Simulation summary

crystal; symmetry; theory; result; experiment
Mg6PtAg2; P-3m1, #164; DFT-r2SCAN; "average Bader volume of Mg 7.9 Å3; average Bader volume of Pt 36.7 Å3; average Bader volume of Ag 41.7 Å3"; -
BeO; Pm-3n, #223; DFT-r2SCAN; "bulk/shear modulus ratio 1.85; longitudinal speed of sound 11.2 km/s; speed of sound (transverse waves) 6.26 km/s; average speed of sound 6.97 km/s; Debye temperature TD 1023 K; lower limit of lattice thermal conductivity 3.2 W/mK"; "BeO (P63mc): longitudinal speed of sound 11910 m/s, or 11.91 km/s (porosity 0.006), Debye temperature 1173 K (approximate); BeO (wurtzite, P63mc): transverse speed of sound 7.411 km/s (298 K, Hill average from single-crystal constants, ultrasonic pulse)"
Ni3(PO4)(P2O7); P2_1/c, #14; r²SCAN+U; "DOS effective mass md* of the conduction band 5.9 m_0; effective density of states in the conduction band at 300 K 3.6e+20 per cm³; ΔE to next CB (same spin) 0.01 eV; mh* 13 m_0; mh* (DOS) 9.6 m_0; 300 K effective density of valence-band states NV 7.4e+20 per cm³"; -
LaPtIn3; I4mm, #107; DFT-r2SCAN; ρ × λ (worst axis) 18.7 ×10⁻¹⁶ Ω m²; -
MnGaF5; C2/c, #15; r²SCAN+U; "E_hull 10 meV/atom; ρ 4.08 g/cm3"; MnGaF5 (α, MnCrF5 type, Cmmm): density 4.09 g/cm³ (297 K)
AuZnIn2; Amm2, #38; DFT-r2SCAN; formation energy per atom -0.1 eV/atom; -
Cs3EuP2S8; P2_1, #4; r²SCAN+rVV10; atomic volume 29 Å^3/atom; -
RbK2TcO4; I-42m; r²SCAN + SOC; "SOC-induced valence-band spin splitting 13 meV; VB spin-splitting coefficient α 0.06 eV Å; conduction-electron spin splitting 0.00 meV"; -
Sc3AuN; R-3c, #167; DFT-r2SCAN; atomic volume 17 Å^3/atom; -
Na3GeS3; P2_1/c, #14; DFT-r2SCAN; "average Bader volume of Na 10.0 Å3; average Bader volume of Ge 14.5 Å3; average Bader volume of S 37.8 Å3"; -
Sc3PdGe3; C2/m; DFT-r2SCAN; "Bader partial charge averaged over Sc sites 1.53 e; Bader partial charge averaged over Pd sites -0.98 e; Bader partial charge averaged over Ge sites -1.20 e"; -
gamma-CuTi-type TiAg; -; DFT-r2SCAN; "real part of the relative permittivity at 633 nm -7.9; dielectric loss factor ε″ at 633 nm wavelength 31"; -